Simulation summary

compound  symmetry  system  functional  result
Y3Ni3Zn  Cmcm  -  DFT-r2SCAN  density 6.41 g/cm³; cohesive energy 4.38 eV/atom; states at Fermi level 0.588 per eV per atom
MgHgSi2As4  I-4  -  derived from HSE06, and from the study of doping limits (r2SCAN, against HSE06's band edges)  span between the two doping limits 1.33 eV
K2Pt2Sn  C2/c  (101) surface  r2SCAN+rVV10  surface energy 0.68 J/m2
ilmenite-type ZnTiO3  R-3  (0001) surface, on: anion  r2SCAN+U  adsorption energy of H on an anion 0.95 eV
Ag3SbS4  Pmn2_1  -  HSEsol  calculated least direct gap 1.17 eV; density 5.07 g/cm³; energy above competing phases -7 meV/atom
Pd2Se3  R-3m  -  r2SCAN+rVV10  magnetic moment 0.00 μB/atom
ThFeAl4  Pmma  -  DFT-r2SCAN  root-mean-square Fermi velocity 3.10 10⁵ m/s; plasma frequency along a 1.83 eV; plasma frequency along b 1.44 eV; plasma frequency along c 2.06 eV
W3B2  P4/mbm  (201) surface  BEEF-vdW, on RPBE's structures  adsorption energy of H by BEEF-vdW -0.59 eV